When IrO2 (space group P42/mnm) ((111) top surface, current in that plane and perpendicular to [10-1], single crystal with fully diffuse surfaces) is calculated with r2SCAN + a Boltzmann size-effect model (remark: not checked against measurements; its bulk resistivity comes from a calculation that missed its lab check), the thin-film resistivity at 295 K (5 nm thick) is 18.4 μΩ cm, the thin-film resistivity at 295 K (10 nm thick) is 13.4 μΩ cm and the thin-film resistivity at 295 K (20 nm thick) is 10.6 μΩ cm.